Calculated properties

When the (11-20) surface of magnesium tin arsenide (Mg2Sn2As3) (R3m, No. 160) (10.1 Å thick film) is calculated with PBEsol, the density of states within about 0.2 eV of the Fermi level is 0.158 states/eV per atom. When a (10-10)-cut slab of intermetallic YAuSn (thickness ≈ 8 Å) is calculated with PBEsol, the density of states within about 0.2 eV of the Fermi level is 0.533 states/eV per atom. When vanadium rhenium silicide (VReSi4) (C2/m, No. 12) is calculated with PBE, the density of states within about 0.2 eV of the Fermi level is 0.160 states/eV per atom. When the (100) surface of rutile CrO2 (P42/mnm, No. 136) (11.0 Å thick film) is calculated with PBEsol, the density of states within about 0.2 eV of the Fermi level is 0.341 states/eV per atom, the spin polarisation near the Fermi level is 99.99 % and the largest spin moment on one atom is 1.723 μB. When the (010) surface of intermetallic PdAuSn8 (C222, No. 21) (17.4 Å thick film) is calculated with PBE (remark: doubtful), the density of states within about 0.2 eV of the Fermi level is 0.434 states/eV per atom. When a (10-10) film of Ag3In (about 8 Å thick, with Sb for the outermost In) is calculated with PBEsol (remark: doubtful), the density of states within about 0.2 eV of the Fermi level is 0.444 states/eV per atom. When the (101) surface of copper oxide (CuO) (P42/mmc, No. 131) (5.0 Å thick film) is calculated with PBEsol, the density of states within about 0.2 eV of the Fermi level is 0.641 states/eV per atom. We ran r2SCAN on the (10-10) surface of MoAl5 (P6322) (12.7 Å film) and found that its density of states within about 0.2 eV of the Fermi level is 0.309 states/eV per atom. We ran LDA on the (11-20) surface of sodium manganese nitride (Na2MnN2) (P-3m1, No. 164) (8.9 Å thick film) and found that its density of states within about 0.2 eV of the Fermi level is 0.337 states/eV per atom, its spin polarisation near the Fermi level is -4.43 % and its largest spin moment on one atom is 2.438 μB. When the (001) surface of TiGeSi (C2/c) (10.9 Å film) is calculated with PBEsol, the density of states within about 0.2 eV of the Fermi level is 0.685 states/eV per atom. We ran PBEsol on the (100) surface of TiTaGe2Si2 (C2, No. 5) (4.3 Å thick film) and found that its density of states within about 0.2 eV of the Fermi level is 0.492 states/eV per atom. When the (11-20) surface of intermetallic TiAl (P-6m2, No. 187) (7.1 Å thick film) is calculated with PBE, the density of states within about 0.2 eV of the Fermi level is 0.889 states/eV per atom. When NbMo (P2/m) is calculated with PBE, the density of states within about 0.2 eV of the Fermi level is 0.607 states/eV per atom. We ran PBE on the (001) surface of CrB (Cmcm) (4.4 Å film) (remark: doubtful) and found that its density of states within about 0.2 eV of the Fermi level is 1.243 states/eV per atom. We ran PW91 on the (100) surface of alpha-WP2 (14.8 Å thick film) and found that its density of states within about 0.2 eV of the Fermi level is 0.400 states/eV per atom. We ran PBEsol on Cd4S3Te (R-3m) and found that its density of states within about 0.2 eV of the Fermi level is 0.158 states/eV per atom. When Ba (Fm-3m, No. 225) is calculated with MS2, the density of states within about 0.2 eV of the Fermi level is 1.615 states/eV per atom and the mean Fermi velocity is 2.309 10⁵ m/s. We ran r2SCAN on a (0001)-cut slab of intermetallic ReFe3 (thickness ≈ 10 Å, indexed as {0001} in the underlying hexagonal cell, Os substituted for the outermost Fe) (remark: doubtful) and found that its density of states within about 0.2 eV of the Fermi level is 0.932 states/eV per atom. When the (010) surface of titanium silicide (TiSi) (Cmmm, No. 65) (4.1 Å thick film) is calculated with PBE, the density of states within about 0.2 eV of the Fermi level is 0.553 states/eV per atom. We ran r2SCAN on the (100) surface of CoNiGeSi (P21, No. 4) (9.0 Å thick film) and found that its density of states within about 0.2 eV of the Fermi level is 0.512 states/eV per atom. We ran PW91 on a (001)-cut slab of nickel silicide (NiSi) (thickness ≈ 8 Å) and found that its density of states within about 0.2 eV of the Fermi level is 0.436 states/eV per atom. When the (111) surface of Ni (4.1 Å thick film) is calculated with PBE, the density of states within about 0.2 eV of the Fermi level is 1.893 states/eV per atom, the spin polarisation near the Fermi level is -80.72 % and the largest spin moment on one atom is 0.763 μB. We ran LDA on the (110) surface of B2 RuSi (12.4 Å thick film) and found that its density of states within about 0.2 eV of the Fermi level is 0.316 states/eV per atom. We ran r2SCAN on the (11-20) surface of intermetallic CdZn (P-6m2, No. 187) (10.2 Å thick film) and found that its density of states within about 0.2 eV of the Fermi level is 0.305 states/eV per atom. We ran PBEsol on the (001) surface of intermetallic RuRh (C2/m, No. 12) (8.2 Å thick film) and found that its density of states within about 0.2 eV of the Fermi level is 1.391 states/eV per atom. When a sheet of ReSSe (P-3m1) (3 layers) is calculated with PBE+D3(BJ), the density of states within about 0.2 eV of the Fermi level is 0.605 states/eV per atom. We ran PBE on the (100) surface of MoSiO4 (Cmmm) (6.3 Å film) (remark: doubtful) and found that its density of states within about 0.2 eV of the Fermi level is 0.164 states/eV per atom. We ran SCAN on a (110)-cut slab of intermetallic GaBi (thickness ≈ 13 Å) (remark: doubtful) and found that its density of states within about 0.2 eV of the Fermi level is 0.051 states/eV per atom. When a nanosheet of 1T-TiTe2 (5 layers thick) is calculated with PBE+D3(BJ), the density of states within about 0.2 eV of the Fermi level is 0.484 states/eV per atom. We ran r2SCAN on the (100) surface of AlB2N2P (Imm2) (7.7 Å film) and found that its density of states within about 0.2 eV of the Fermi level is 0.120 states/eV per atom. When palladium nickel germanide (PdNiGe2) (Pmc21, No. 26) is calculated with LDA, the density of states within about 0.2 eV of the Fermi level is 0.293 states/eV per atom. When PtPdSi2 (P21/m) is calculated with r2SCAN, the density of states within about 0.2 eV of the Fermi level is 0.232 states/eV per atom.